According to DFT (r2SCAN), L12 Ir$_{3}$Zr in Pm$\bar{3}$m, no. 221 has a mass density of 17.92 g/cm^3, an atomisation energy per atom of 7.57 eV per atom and an electronic density of states at the Fermi level N(E$_{F}$) of 0.63 per eV per atom.
According to DFT (r2SCAN), Ir$_{2}$LaB$_{2}$ in I4/mmm, no. 139 has a mass density of 11.58 g/cm^3, an atomisation energy per atom of 6.88 eV per atom and an electronic density of states at the Fermi level N(E$_{F}$) of 0.29 per eV per atom.
According to DFT (r2SCAN), Sc3CoSi3 in C2/m has a mass density of 3.97 g/cm^3, an energy relative to competing phases of -4 meV per atom, an atomisation energy per atom of 5.24 eV per atom and an electronic density of states at the Fermi level N(E$_{F}$) of 0.44 per eV per atom.
According to r2SCAN+rVV10, LaNiGa2 in Cmcm has a mass density of 7.17 g/cm^3, an energy relative to competing phases of 9 meV per atom, an atomisation energy per atom of 4.47 eV per atom and an electronic density of states at the Fermi level N(E$_{F}$) of 0.76 per eV per atom.
According to DFT (r2SCAN), rhombohedral barium cerate has a mass density of 6.30 g/cm^3, an energy relative to competing phases of -36 meV per atom and an atomisation energy per atom of 6.33 eV per atom. Experimentally, BaCeO3 (tetragonal perovskite) has a density of 6.363 g/cm³ (theoretical density).
According to r2SCAN+rVV10, NaLiBeO2 in Pbcm has a mass density of 2.69 g/cm^3, an energy relative to competing phases of 36 meV per atom and an atomisation energy per atom of 4.69 eV per atom.
At the DFT (r2SCAN) level, RhSmLi$_{6}$ in P4mm, no. 99 shows a mass density of 2.93 g/cm^3, an energy relative to competing phases of 45 meV per atom and an electronic density of states at the Fermi level N(E$_{F}$) of 0.44 per eV per atom.
At the DFT (PBE) level, EuGd3C2Cl3 in P21/m shows a mass density of 5.98 g/cm^3, an energy relative to competing phases of 61 meV per atom, an atomisation energy per atom of 4.96 eV per atom and an electronic density of states at the Fermi level N(E$_{F}$) of 0.36 per eV per atom.
According to r2SCAN+rVV10, TlSbTeSe in P2$_{1}$/m, no. 11 has a mass density of 7.28 g/cm^3, an energy relative to competing phases of 29 meV per atom and an atomisation energy per atom of 2.88 eV per atom.
According to DFT (PBE), mercury(II) fluoride in P6$_{3}$mc, no. 186 has a mass density of 8.29 g/cm^3, an energy relative to competing phases of 47 meV per atom and an atomisation energy per atom of 2.19 eV per atom. As measured, HgF2 (Fm-3m) has a cohesive energy of 2.25 eV per atom (heats of formation).
According to r2SCAN+rVV10, Au$_{3}$Cs$_{3}$P$_{2}$ in Cmce, no. 64 has a mass density of 6.72 g/cm^3, an energy relative to competing phases of 13 meV per atom and an atomisation energy per atom of 3.19 eV per atom.
According to r2SCAN+U, FeO in P21/c has a mass density of 5.79 g/cm^3 and an energy relative to competing phases of 16 meV per atom. When FeO (cubic, Fm-3m) is measured, the density is 5700 kg/m³ (298 K).
According to r2SCAN+U, Ba$_{3}$Ni$_{2}$O$_{12}$P$_{2}$ in C2/m, no. 12 has a mass density of 4.92 g/cm^3, an energy relative to competing phases of 50 meV per atom and an electronic density of states at the Fermi level N(E$_{F}$) of 0.38 per eV per atom.
At the DFT (r2SCAN) level, LaYNb2O8 in I-4 shows a mass density of 5.66 g/cm^3, an energy relative to competing phases of 16 meV per atom and an atomisation energy per atom of 7.06 eV per atom.
At the DFT (r2SCAN) level, rubidium peroxide in P4$_{2}$/mnm, no. 136 shows a mass density of 3.13 g/cm^3, an energy relative to competing phases of 32 meV per atom and an atomisation energy per atom of 2.89 eV per atom. In the lab, Rb2O2 (Immm) shows a density of 3.65 g/cm³ (273 K).
At the DFT (r2SCAN) level, RbNa5O3 in I-4m2 shows a mass density of 2.47 g/cm^3, an atomisation energy per atom of 2.89 eV per atom and an electronic density of states at the Fermi level N(E$_{F}$) of 0.151 per eV per atom.
According to r2SCAN+rVV10, Ga$_{2}$S$_{3}$O$_{10}$F$_{2}$ in P1, no. 1 has a mass density of 3.18 g/cm^3 and an atomisation energy per atom of 4.41 eV per atom.
At the r2SCAN+rVV10 level, ThPbF$_{6}$ in Pmma, no. 51 shows a mass density of 8.03 g/cm^3, an energy relative to competing phases of 23 meV per atom and an atomisation energy per atom of 5.63 eV per atom.
At the DFT (r2SCAN) level, Ni3Al3Si4 in Im-3m shows a mass density of 4.61 g/cm^3, an atomisation energy per atom of 4.68 eV per atom and an electronic density of states at the Fermi level N(E$_{F}$) of 0.15 per eV per atom.
According to r2SCAN+rVV10, La$_{2}$Ca$_{2}$Sb$_{2}$O in I4/mmm, no. 139 has a mass density of 5.15 g/cm^3, an atomisation energy per atom of 4.76 eV per atom and an electronic density of states at the Fermi level N(E$_{F}$) of 0.423 per eV per atom.
According to DFT (r2SCAN), La2CuZrO6 in P21/c has a mass density of 6.54 g/cm^3, an energy relative to competing phases of 33 meV per atom and an atomisation energy per atom of 6.59 eV per atom.
According to DFT (r2SCAN), Heusler InZrCu$_{2}$ has a mass density of 8.49 g/cm^3, an atomisation energy per atom of 4.25 eV per atom and an electronic density of states at the Fermi level N(E$_{F}$) of 0.32 per eV per atom.
According to r2SCAN+U, Mn2O3 in C2/c has a mass density of 5.09 g/cm^3. In experiments on Mn2O3 (bixbyite, Tl2O3 type, Ia-3), the density is 5.032 g/cm³ (298 K, X-ray density).
At the r2SCAN+rVV10 level, HfCs$_{2}$Te$_{3}$ in Cmcm, no. 63 shows a mass density of 5.23 g/cm^3, an energy relative to competing phases of -17 meV per atom and an atomisation energy per atom of 3.85 eV per atom.
According to r2SCAN+rVV10, Cd$_{2}$Ba$_{5}$Li$_{4}$S$_{9}$ in R3m, no. 160 has a mass density of 3.93 g/cm^3, an energy relative to competing phases of 86 meV per atom and an atomisation energy per atom of 4.17 eV per atom.
According to r2SCAN+rVV10, La$_{3}$K$_{3}$Te$_{2}$S$_{4}$ in R$\bar{3}$m, no. 166 has a mass density of 4.01 g/cm^3, an energy relative to competing phases of 34 meV per atom and an atomisation energy per atom of 4.75 eV per atom.
According to DFT (r2SCAN), ScBa$_{2}$KTe$_{4}$ in Cmmm, no. 65 has a mass density of 4.61 g/cm^3, an energy relative to competing phases of 74 meV per atom and an atomisation energy per atom of 3.98 eV per atom.
At the r2SCAN+rVV10 level, Cs2CoO2 in C2/m shows a mass density of 4.21 g/cm^3, an energy relative to competing phases of 110 meV per atom and an atomisation energy per atom of 3.72 eV per atom.
According to DFT (r2SCAN), TcLi$_{2}$O$_{3}$ in C2/m, no. 12 has a mass density of 4.96 g/cm^3, an energy relative to competing phases of -68 meV per atom and an atomisation energy per atom of 4.99 eV per atom.
At the r2SCAN+U level, CrNbV2O8 in Cm shows a mass density of 4.97 g/cm^3.
According to r2SCAN+rVV10, Sn$_{3}$MgBr$_{8}$ in R$\bar{3}$m, no. 166 has a mass density of 4.45 g/cm^3, an energy relative to competing phases of 65 meV per atom and an atomisation energy per atom of 2.99 eV per atom.
According to r2SCAN+U+rVV10, Mg$_{2}$CsCl$_{5}$ in P$\bar{6}$2m, no. 189 has a mass density of 2.71 g/cm^3.